Computed values

According to the study of doping limits (r2SCAN+rVV10, against HSE06's band edges), La4O4ICl3 (space group P4mm) has an n-type doping limit below the conduction band minimum of -0.48 eV and a p-type pinning energy relative to the VBM of 0.54 eV.
According to r²SCAN, Pd<sub>2</sub>P (space group P-62m) has a net magnetic moment μ of 0.00 Bohr magnetons per atom.
According to HSE06, tetragonal LuSb2O4Cl (space group P4/mmm, No. 123) has a computed smallest direct gap of 2.45 eV.
At the r²SCAN level, the (110) surface of LiLaSb (space group F-43m) shows a surface formation energy of 0.39 J m⁻².
At the r²SCAN level, LaIrIn (space group Pnma) shows a density ρ of 10.66 g/cm3, an energy relative to competing phases of -21 meV/atom, a cohesion energy of 5.26 eV atom⁻¹ and a DOS at E<sub>F</sub> of 0.59 per eV per atom.
At the PBE level, the (110) face of CaLa<sub>3</sub> (space group Pm-3m) shows a surface formation energy of 0.74 J m⁻².
At the RPBE level, −2% strained Ru(0001) with a surface layer of Pt and a subsurface layer of Ir (T = 150 °C) shows a mean d-band energy of -2.73 eV, a min. ΔE<sub>ex</sub> with the 2nd layer of 0.75 eV and an energy of CO adsorption of -0.799 eV.
According to r2SCAN+rVV10, the point defect Se<sub>Br</sub> in CuBeBr<sub>3</sub> (space group C222) has an acceptor-related photoluminescence bandwidth (room temperature) of 0.30 eV and a Huang-Rhys factor of the defect of 6.6.
At the r2SCAN+rVV10 level, sodium chlorostannate (Na<sub>2</sub>SnCl<sub>6</sub>) (space group P-31m) shows a volume per atom of 26.3 A^3/atom.
At the r2SCAN level, WSe2, doped with 10^20.6 cm⁻³ Nb, grown at 1100 °C with anion share 0.66 (remark: in holes, at the solubility limit) shows a log10 of the maximum achievable doping in cm⁻³ of 21.08.
At the r2SCAN level, SnSe with 10% SnS, doped with 10^18.55 cm⁻³ Ag, grown at 400 °C with anion share 0.85 shows a log₁₀(p/cm⁻³) of 19.62.
At the r2SCAN+rVV10 level, Bi2Pd2Pt7Te6 (space group Cm) shows a volume per atom of 22.6 A^3/atom.